Calculated properties

Crystal  Symmetry  Case  Method  Remark  ³¹P principal hyperfine coupling constant (smallest in magnitude) [MHz]  ³¹P hyperfine parameter A_yy (principal value of intermediate magnitude) [MHz]  Largest-magnitude eigenvalue of A(³¹P) [MHz]
4H-SiC  -  defect pair of a substitutional P impurity at the Si site and a substitutional vanadium impurity at the Si site, 4H polytype, charge 0, spin 1, on the quasi-cubic site of Si and the quasi-cubic site of Si, about C1 symmetry, nucleus: P with 4 C at 1.76 to 1.83 Å, part of the defect, 3.11 Å from the atom with the most spin  HSE06  the isotropic part lacks core polarization  43.3  43.6  50.7
zinc-blende GaP  F-43m  Hf on Ga's site, charge 0, spin 1/2, about D2 symmetry, nucleus: P with 3 Ga at 2.35 to 2.36 Å and 1 Hf at 2.49 Å, 2.49 Å from the atom with the most spin, mean of 4 alike  HSE06  the isotropic part lacks core polarization  -45.5  -49.9  -52.2